Computed values

- tetragonal CsRbNpO₄ [I4mm]: r²SCAN shifted to the HSE06 gap ordinary refractive index at 589 nm 1.97, refractive index nc at 589 nm 1.95
- orthorhombic NaPF₆·H₂O [Pnna]: r²SCAN shifted to the HSE06 gap refractive index na at 589 nm 1.36, refractive index at 589 nm for light polarized along b 1.34, refractive index nc at 589 nm 1.35
- monoclinic Pb₂(CN₂)Cl₂ [C2/m]: r²SCAN shifted to the HSE06 gap+SOC n (λ = 589 nm, E at 19° to c) 2.19, refractive index at 589 nm for light polarized along b 2.25, n (λ = 589 nm, E at 11° to a) 2.73
- ErScO2Te [P21/m]: r²SCAN shifted to the HSE06 gap refractive index at 589 nm normal to the bc plane 2.51, refractive index at 589 nm for light polarized along b 2.55, refractive index nc at 589 nm 2.72
- Pb(NH3)2F2 [C2/m]: r²SCAN+rVV10 shifted to the HSE06 gap refractive index at 589 nm for light polarized along b 1.63, n (λ = 589 nm, E nearly ⊥ ab) 1.65, n (λ = 589 nm, E at 4° to a) 1.74
- rhombohedral Li₂PdNpO₆ [R3]: r²SCAN shifted to the HSE06 gap ordinary refractive index at 589 nm 2.71, refractive index nc at 589 nm 2.74
- CdZn2Cl6 [C2/c]: r²SCAN+rVV10 shifted to the HSE06 gap refractive index at 589 nm for light polarized along b 1.74, n (λ = 589 nm, E nearly ⊥ ab) 1.76, n (λ = 589 nm, E at 8° to a) 1.81
- rhombohedral Tl₂SrV₂O₇ [R32]: r²SCAN shifted to the HSE06 gap ordinary refractive index at 589 nm 2.20, refractive index nc at 589 nm 2.01